| formula | space group | system | functional | remark | mean Fermi velocity vF [×10⁵ m/s] |
|---|---|---|---|---|---|
| cubic Laves phase LaPt2 | - | r2SCAN lattice parameters and atomic positions | DFT (PBEsol) | - | 4.60 |
| Lu3Pt4 | R-3 | r2SCAN structure | r2SCAN meta-GGA | - | 5.16 |
| BaPdGe3 | I4mm, tetragonal | r2SCAN lattice parameters and atomic positions | DFT (PBEsol) | - | 7.94 |
| Pd3Bi2S2 | I213 | r2SCAN structure | LAK | - | 6.72 |
| LuAuSi | P-6m2, hexagonal | r2SCAN lattice parameters and atomic positions | r²SCAN with spin–orbit coupling | - | 5.89 |
| Mo2IrB2 | Pnnm, orthorhombic | r2SCAN cell and atomic positions, with b > a > c | r2SCAN meta-GGA | - | 3.55 |
| antiperovskite Sc3InN | - | r2SCAN lattice parameters and atomic positions | HSE06 hybrid DFT | - | 4.23 |
| IrIn3 | P42/mnm, tetragonal | r2SCAN lattice parameters and atomic positions | DFT (PBEsol) | - | 4.38 |
| L10 PtZn | - | r2SCAN lattice parameters and atomic positions | r2SCAN meta-GGA | - | 12.7 |
| Sc4BCl6 | Pbam, orthorhombic | r2SCAN cell and atomic positions, with b > a > c | HSE06 hybrid DFT | - | 3.02 |
| La2Ir7 | R-3m, rhombohedral | r2SCAN lattice parameters and atomic positions | r2SCAN meta-GGA | - | 2.92 |
| Sc2Ni2In | P4/mbm, tetragonal | r2SCAN lattice parameters and atomic positions | LAK | - | 4.41 |
| YAuSi | P63/mmc, hexagonal | r2SCAN lattice parameters and atomic positions | DFT (PBEsol) | - | 5.26 |
| 1T-TiSe2 | P-3m1 | r2SCAN structure | LAK | without dispersion, so weakly bound layers or chains may lie too far apart; it has a gap, or nearly one, in some functional, so may be no metal; the lattice has imaginary phonons at 295 K in one or more functionals | 3.62 |
| C15 ScIr2 | Fd-3m | r2SCAN structure | HSE06 hybrid DFT | the lattice has imaginary phonons at 295 K in one or more functionals | 3.88 |
| Pd5CdSe | P4/mmm, tetragonal | r2SCAN lattice parameters and atomic positions | r²SCAN with spin–orbit coupling | - | 4.78 |